Q: What does PBE give for MoAl2 (I4_1/amd)?
A: The D(E) averaged from about 0.4 eV below to about 0.4 eV above E_F is 0.786 states/eV per atom.